Computed values

r²SCAN predicts that rhombohedral Ti2CN (R-3m) has an elongation of the equilibrium shape of 1, a flatness of the equilibrium shape of 1, a share of the equilibrium shape on its main form of face of 100 %, a mean surface energy of the equilibrium shape of 1.571 J/m², a formation energy of a 5 nm particle of -1.356 eV per atom and a sphericity of the equilibrium shape of 0.81.

r²SCAN predicts that orthorhombic GdNiAl2 (Cmcm) has an elongation of the equilibrium shape of 1.01, a flatness of the equilibrium shape of 1.167, a share of the equilibrium shape on its main form of face of 23 %, a mean surface energy of the equilibrium shape of 1.52 J/m², a formation energy of a 5 nm particle of -0.421 eV per atom and a sphericity of the equilibrium shape of 0.96.

r²SCAN gives tetragonal Y4Ge2N (I4/mmm) an elongation of the equilibrium shape of 1, a flatness of the equilibrium shape of 1.081, a share of the equilibrium shape on its main form of face of 28 %, a mean surface energy of the equilibrium shape of 1.02 J/m², a formation energy of a 5 nm particle of -0.967 eV per atom and a sphericity of the equilibrium shape of 0.94.

r2SCAN+rVV10 gives orthorhombic YMoC2 (Pnma) (remark: with most of the surface rearranged) an elongation of the equilibrium shape of 1.02, a flatness of the equilibrium shape of 1.03, a share of the equilibrium shape on its main form of face of 55 %, a mean surface energy of the equilibrium shape of 2.004 J/m², a formation energy of a 5 nm particle of -0.178 eV per atom and a sphericity of the equilibrium shape of 0.93.

r²SCAN gives monoclinic Ni5O4(AsO4)2 (C2/m) an elongation of the equilibrium shape of 1.08, a flatness of the equilibrium shape of 1.1, a share of the equilibrium shape on its main form of face of 29 %, a mean surface energy of the equilibrium shape of 1.023 J/m², a formation energy of a 5 nm particle of -1.058 eV per atom and a sphericity of the equilibrium shape of 0.92.

r2SCAN+rVV10 gives orthorhombic Ti3Mo2Si3 (Amm2) an elongation of the equilibrium shape of 1.03, a flatness of the equilibrium shape of 1.24, a share of the equilibrium shape on its main form of face of 20 %, a mean surface energy of the equilibrium shape of 2.406 J/m², a formation energy of a 5 nm particle of -0.361 eV per atom and a sphericity of the equilibrium shape of 0.96.

r2SCAN+rVV10 gives La4CoGa (C2/c) (remark: with most of the surface rearranged) an elongation of the equilibrium shape of 1.07, a flatness of the equilibrium shape of 1.002, a share of the equilibrium shape on its main form of face of 14 %, a mean surface energy of the equilibrium shape of 0.91 J/m², a formation energy of a 5 nm particle of -0.017 eV per atom and a sphericity of the equilibrium shape of 0.96.

r²SCAN predicts that tetragonal tribarium silicate (I4/mcm) has an elongation of the equilibrium shape of 1.054, a flatness of the equilibrium shape of 1, a share of the equilibrium shape on its main form of face of 54 %, a mean surface energy of the equilibrium shape of 0.79 J/m², a formation energy of a 5 nm particle of -3.050 eV per atom and a sphericity of the equilibrium shape of 0.93.